{"compound": "Zn5CdSSe5", "space_group": "P3m1", "method": "PBEsol", "electron effective mass [electron masses]": 0.10}
{"compound": "MgBaF4", "space_group": "Cmcm", "system": "uniaxial strain ε = +2% along [010]", "method": "PBEsol", "electron effective mass [electron masses]": 0.50}
{"compound": "AlZn3ScO6", "space_group": "R3m", "method": "PBEsol", "electron effective mass [electron masses]": 0.32}
{"compound": "Si2H8N2", "space_group": "P2_1/c", "system": "external pressure of 2 GPa", "method": "LDA", "electron effective mass [electron masses]": 0.55}
{"compound": "SrLi2GeSe4", "space_group": "I-42m", "system": "external pressure of 0.5 GPa", "method": "LDA", "electron effective mass [electron masses]": 0.34}
{"compound": "ZnPbMg2S4", "space_group": "P3m1", "system": "lattice parameters set to Mg2HgZnS4 values", "method": "SCAN+rVV10", "electron effective mass [electron masses]": 0.66}
{"compound": "Si3GeC2", "space_group": "Cmc21", "system": "-0.5% uniaxial strain along [100]", "method": "HSE06", "electron effective mass [electron masses]": 0.29}
{"compound": "Bi2Ba5OSe", "space_group": "P4/mmm", "system": "lattice parameters set to Ba5Bi2OTe values", "method": "SCAN", "electron effective mass [electron masses]": 0.24}
{"compound": "CdGeO3", "space_group": "R-3c", "method": "PBEsol+D3", "electron effective mass [electron masses]": 0.18}
{"compound": "TiPtS3Se", "space_group": "Pm", "method": "SCAN+rVV10", "remark": "doubtful", "electron effective mass [electron masses]": 0.47}
{"compound": "Na2AgAsS4", "space_group": "Pmn2_1", "method": "r2SCAN", "electron effective mass [electron masses]": 0.36}
{"compound": "TiMn2ZnO6", "space_group": "R3", "system": "-1.5% (0001) biaxial strain", "method": "HSE06", "remark": "doubtful", "electron effective mass [electron masses]": 2.34}
{"compound": "LiSb3O4Br2", "space_group": "Amm2", "method": "r2SCAN", "electron effective mass [electron masses]": 0.57}
{"compound": "Bi2TeO6", "space_group": "Aea2", "system": "-1.5% (001) biaxial strain", "method": "r2SCAN", "electron effective mass [electron masses]": 0.49}
{"compound": "palmierite-type Ba3Nb2O8", "space_group": "R-3m", "method": "r2SCAN", "electron effective mass [electron masses]": 0.45}
{"compound": "H4FeO2Br2", "space_group": "C2/m", "method": "r2SCAN", "remark": "doubtful", "electron effective mass [electron masses]": 2.47}